Calculated properties

crystal & space group & system & method & remark & result \\
\hline
p(2×2) buckled-dimer reconstruction of clean Ge(100) & - & band of the C-C stretch of CH3 bonded to C (mixed with the N-C stretch of CH2 bonded to C and N; the 3rd highest in wavenumber of 3 such; one mode per cell) at the reacting site after the step Hf(NEtMe)4 → Hf(NEtMe)3* + NEtMe*, 1.3 nm² per periodic cell & rev-vdW-DF2 & the product may have lower forms & average length of the bonds undergoing the stretching vibration 1.533 Å \\
adsorbed Al(CH$_3$)$_3$I splitting into adsorbed Al(CH$_3$)$_2$I and CH$_3$ on θ-CuAl$_2$(101) (Al/Cu-terminated) & - & - & harmonic transition-state theory on r2SCAN+rVV10//rev-vdW-DF2 & the same calculation in rev-vdW-DF2 missed its lab check on barriers; an adsorbate has partly split & log10 of the backward rate constant in site⁻¹ s⁻¹ at 300 °C and unit coverages -1.8 \\
amorphous ternary oxide containing indium and gallium in a mole ratio of 2 to 1 & - & O atom (bonded to 2 In and 1 Ga at 1.85 to 2.11 Å), defect-free quenched configuration #4 & HSE06 on r2SCAN geometries & such values missed their lab check; a learned potential made the glass & C_Q(¹⁷O) 4.52 MHz \\
the gas-phase protolysis RhCl2F + HF → RhClF2 + HCl & - & - & collision-limit rate theory on ωB97M-V//ωB97X-D3(BJ) & this method missed its lab check on rates; no saddle was found, and the real rate may be far lower & base-10 logarithm of an upper limit to the limiting high-pressure rate constant k$_∞$ in cm³ molecule⁻¹ s⁻¹ at 100 °C -16.5; base-10 logarithm of an upper limit to the limiting high-pressure rate constant k$_∞$ in cm³ molecule⁻¹ s⁻¹ at 200 °C -15.0; base-10 logarithm of an upper limit to the limiting high-pressure rate constant k$_∞$ in cm³ molecule⁻¹ s⁻¹ at 300 °C -14.0; base-10 logarithm of an upper limit to the limiting high-pressure rate constant k$_∞$ in cm³ molecule⁻¹ s⁻¹ at 400 °C -13.3 \\
a 6-layer stack of WSe2 in AbA BcB AbA CaC AbA BcB stacking & - & sites lettered from the bottom, anions in capitals & HSE06 on r2SCAN+rVV10 geometries & not checked against measurements & fraction of the CBM state localized on layer 5 from the bottom 20 %; fraction of the CBM state localized on layer 6 from the bottom 5 % \\
subsurface interstitial O under the ferromagnetic Ni(100) surface & - & 1.8 O atoms/nm², most stable site 2.15 to 4.3 Å deep & BEEF-vdW on rescaled rev-vdW-DF2 geometries & the same calculation in rev-vdW-DF2 missed its lab check on pure metals & energy of absorption of oxygen with respect to gaseous H$_2$O minus H$_2$ (negative when exothermic) 2.76 eV; E − E(O on surface) 2.94 eV \\
amorphous ternary oxide containing indium and gallium in a mole ratio of 1 to 5 & - & O atom (bonded to 3 Ga; to 1 In and 2 Ga without the defect; 3.33 Å from the defect) at an O vacancy (charge +2; the missing O was bonded to 1 In and 2 Ga; nearest metals Ga at 2.1 Å, Ga at 2.3 Å, In at 2.4 Å, Ga at 3.1 Å and Ga at 3.2 Å) & LAK on r2SCAN geometries & such values missed their lab check; a learned potential made the glass; includes a lasting rearrangement of the glass & C_Q(¹⁷O) 3.80 MHz \\
hexagonal La$_2$O$_3$ & P$\bar{3}$m1 & germanium replacing lanthanum next to germanium replacing lanthanum (Ge$_{La}$–Ge$_{La}$), charge +1, spin 1/2, about C1 symmetry, nucleus: O with 1 Ge at 1.79 Å and 2 La at 2.44 to 2.45 Å, 2.74 Å from the atom with the most spin & DFT-HSE06 & this charge is never the stable one & p-orbital spin population in the atom's PAW sphere 0.033 electrons \\
V_O near the Si$_2$N$_2$O/Si(001) interface & - & d = 1.9 Å from interface 1 into a-Si$_2$N$_2$O, local coordination 2 × Si & DFT-HSE06 & one site in one model; this method missed its lab check & disproportionation energy U_eff for 2 D^q → D^(q+1) + D^(q−1), q = +1 -2.55 eV \\
pristine TiN(100) & - & ordered monolayer of the carboxylic acid C12H22O2 (R-COOH → RCOO* + ½ H2, R = undec-10-enyl), 3.74 molecules/nm², 1 per cell & BEEF-vdW on rev-vdW-DF2 geometries & not checked against measurements & reaction energy per molecule relative to the uncoated surface and gas-phase molecules (negative = favorable) -2.82 eV; Φ$_{bare}$ 3.15 eV \\
SiO$_2$/relaxed Si$_{0.75}$Ge$_{0.25}$(001) & - & Ge dangling bond (backed by three Si) (charge -1; 0.4 Å into the Si0.75Ge0.25 from the interface; nearest its centre are Ge at 0.0 Å, Si at 2.4 Å and Si at 2.4 Å) in a stack & PBEsol on HSE06 geometries & atoms' shifts narrowly missed their lab check; one small model of the interface; the alloy is an ordered stand-in & initial-state contribution to the defect-induced Ge 2p binding-energy shift of an atom 0.0 Å from the defect's center -1.24 eV; initial-state contribution to the defect-induced Si 2p binding-energy shift ΔE$_B$ of an individual atom 2.4 Å from the defect center (algebraically lower of 2 distinct shifts at that distance) -0.66 eV; defect-induced initial-state Si 2p binding-energy shift for one atom 2.4 Å from the defect center (higher-valued of 2 site types at that distance) -0.59 eV; initial-state contribution to the defect-induced Si 2p binding-energy shift of an atom 2.5 Å from the defect's center -0.54 eV; initial-state contribution to the defect-induced O 1s binding-energy shift of an atom 3.2 Å from the defect's center -0.38 eV; initial-state contribution to the defect-induced O 1s binding-energy shift of an atom 3.3 Å from the defect's center -0.53 eV \\
amorphous Al2O3 on amorphous InGaZnO4 & - & In atom (bonded to 4 O at 2.07 to 2.25 Å; 2.3 Å from the defect's centre; 5.9 Å into the amorphous InGaZnO4 from the other interface) at an O vacancy (charge +2; 6.4 Å into the amorphous InGaZnO4 from the interface) in a stack & HSE06 ΔSCF & atoms' shifts narrowly missed their lab check; one small model of the interface; includes a wider rearrangement of the stack; atoms move off their sites; the defect has rebonded away from its first site & ΔBE (In 3d, same atom, with defect minus without) 0.93 eV \\
Cu & Fm-3m & cleavage through a sheet of Ru on Cu sites in the (111) plane, 6.03 Ru per nm² or 1 per 3 primitive cells of the plane, neutral cell, cut between atomic planes 2.06 Å apart & DFT-r2SCAN & - & max. atomic magnetic moment (rigid opening displacement δ = 0.25 Å) 0.93 Bohr magnetons; max. atomic magnetic moment (rigid opening displacement δ = 0.45 Å) 1.06 Bohr magnetons; max. atomic magnetic moment (rigid opening displacement δ = 0.65 Å) 1.21 Bohr magnetons; max. atomic magnetic moment (rigid opening displacement δ = 0.9 Å) 1.33 Bohr magnetons; max. atomic magnetic moment (rigid opening displacement δ = 1.4 Å) 1.40 Bohr magnetons; max. atomic magnetic moment (rigid opening displacement δ = 2.2 Å) 1.39 Bohr magnetons \\
Si(100)-(2×1), with one H on each dimer atom & - & band of the symmetric N-C stretch of CH3 bonded to N (2 modes per cell) at the reacting site after the step Si-H* + HfCp(NMe2)3 → Si-Hf(C5H5)(NMe2)2* + HNMe2, 1.2 nm² cell & rev-vdW-DF2 & the product may have lower forms & harmonic band position averaged over modes with intensities as weights 932 1/cm \\
AlN(10$\bar{1}$0) slab with a single H adsorbed on every top-layer N and a single NH$_2$ on every top-layer Al & - & band of the Al-N stretch of NH2 bonded to Al and Mo (mixed with the wag of NH2 bonded to Al; 2 modes per cell) at the reacting site after the step N-H* + MoO2Cl2 → N-MoO2Cl* + HCl, 0.9 nm² per periodic cell & r2SCAN+rVV10 & not checked against measurements; the product may have lower forms; less sure, as it couples to atoms that were held & infrared band strength per cell for out-of-plane polarisation 15 km/mol \\
amorphous ternary oxide containing indium and zinc in a mole ratio of 5 to 1 & - & O atom (bonded to 3 In and 1 Zn; 3.86 Å from the defect) at an O vacancy (charge +2; the missing O was bonded to 3 In; nearest metals In at 1.9 Å, In at 2.0 Å, In at 2.2 Å, In at 3.7 Å and In at 3.9 Å) & DFT-r2SCAN & not checked against measurements; a learned potential made the glass; without the cell's charged background, about 0.2 eV higher per unit of positive charge; with the core hole its sign may differ & O 1s BE shift (initial state only) vs. mean O BE of the defect-free film -0.03 eV; initial-state chemical shift of the O 1s XPS binding energy from the same atom's defect-free value 0.02 eV \\